Computed values

1. rhombohedral Y4HfN5 (space group R-3m, No. 166), neutral N monovacancy, N-rich: r²SCAN energy of formation 4.23 eV
2. Eu2GaSi (space group Amm2): r2SCAN+rVV10 enthalpy of formation -0.63 eV per atom
3. tetragonal ZrGeSb (001) (space group P4/nmm, No. 129): PBEsol WF 4.77 eV
4. orthorhombic ordered Mg0.5Zn0.5S (100) (space group Pna21, No. 33): r2SCAN+rVV10 surface formation energy 0.67 J/m2
5. tetragonal Pd5InSe2 (space group I4/mmm, No. 139): r²SCAN enthalpy of formation -0.42 eV per atom
6. trigonal ordered Mg0.125Cd0.875O (space group P3m1, No. 156): r²SCAN electronic contribution to the dielectric constant from r2SCAN 5.67
7. orthorhombic Rb2RuONI5 (space group Pnma, No. 62): r2SCAN+rVV10 mean atomic volume 34.0 A^3/atom
8. cubic Cd3BeTe4 (space group P-43m, No. 215): r2SCAN+rVV10 formation energy of the most stable exchange antisite pair -0.01 eV